Computed values

N<sub>3</sub>NpPu<sub>2</sub> (#71) by r2SCAN meta-GGA -> theoretical band gap with spin-orbit coupling 0.00 eV
Au<sub>8</sub>PtZn<sub>2</sub> (#12) by r2SCAN meta-GGA -> theoretical band gap with spin-orbit coupling 0.00 eV
I<sub>3</sub>Zr (#193) by HSE06 hybrid DFT -> theoretical band gap with spin-orbit coupling 0.00 eV
Al<sub>3</sub>Hf<sub>3</sub>Ir<sub>2</sub>Rh (#189) by r2SCAN meta-GGA -> theoretical band gap with spin-orbit coupling 0.00 eV